* C substituting for Si at the coincidence interface of C54 TiSi2(001) with Si-terminated 3C-SiC(111), most stable site, one solute atom per 0.59 nm², matched at 3:7 surface cells, rotated by 10.7°, SiC strained by 1.6% and 1%, with a the shortest axis and c the longest: r2SCAN (remark: an idealized interface, with no sites tried inside the SiC) shortest C-Si distance from the solute 1.88 Å, shortest C-Ti distance from the solute 2.09 Å, Bader charge of the C solute -2.42 e, Hirshfeld magnetic moment of the C solute 0.00 μB, Voronoi volume of the C solute 11.2 Å³
* interstitial C at the (101) twin boundary in C54 TiSi<sub>2</sub>, most stable site, one solute atom per 0.80 nm², with a the shortest axis and c the longest: r2SCAN shortest C-Si distance from the solute 1.85 Å, shortest C-Ti distance from the solute 2.07 Å, Bader charge of the C solute -2.78 e, Voronoi volume of the C solute 8.2 Å³
* interstitial C at the coincidence interface of tetragonal WSi2(110) with Ta-terminated WC-type TaN(0001), most stable site, one solute atom per 0.71 nm², matched at 4:9 surface cells, rotated by 0.2°, TaN strained by 3.1% and 2.3%: r2SCAN (remark: an idealized interface, with no sites tried inside the TaN) shortest C-Si distance from the solute 1.94 Å, shortest C-Ta distance from the solute 2.04 Å, shortest C-W distance from the solute 2.10 Å, Bader charge of the C solute -2.02 e, Voronoi volume of the C solute 10.1 Å³
* interstitial C at the (111) twin boundary in MnP-type NiSi, most stable site, one solute atom per 1.14 nm²: r2SCAN shortest C-Si distance from the solute 1.90 Å, shortest C-Ni distance from the solute 1.98 Å, Bader charge of the C solute -1.94 e, Voronoi volume of the C solute 8.5 Å³
* C substituting for Si at the coincidence interface of Si-terminated NiSi2(111) with Ti-terminated TiN(111), most favorable segregation site, 1 solute per 0.88 nm², supercell with 7:12 surface cells, rotation angle 10.9°, in-plane strains in TiN of -2.8% and -2.8%: r2SCAN (remark: an idealized interface, with no sites tried inside the TiN) shortest C-Si distance from the solute 2.03 Å, shortest C-Ni distance from the solute 2.12 Å, shortest C-Ti distance from the solute 2.12 Å, Bader charge of the C solute -1.72 e, Voronoi volume of the C solute 11.1 Å³
* interstitial C at the Σ3 (112)[1-10] symmetric tilt grain boundary in fluorite CoSi2, most energetically favourable site, 1 impurity atom per 1.04 nm²: r2SCAN shortest C-Si distance from the solute 1.84 Å, shortest C-Co distance from the solute 1.91 Å, Bader charge of the C solute -2.68 e, Voronoi volume of the C solute 9.9 Å³